DFT results

[SCAN] triclinic AgInSnTe3Se (P1) (remark: doubtful: it includes the strain energy of another functional's geometry): AgInSnTe4–AgInSnSe4 mixing energy (I-4 endmembers as reference) = 5.711 meV atom⁻¹
[SCAN] triclinic AgInSnTe2Se2 (P1) (remark: doubtful: it includes the strain energy of another functional's geometry): AgInSnTe4–AgInSnSe4 mixing energy (I-4 endmembers as reference) = 6.048 meV atom⁻¹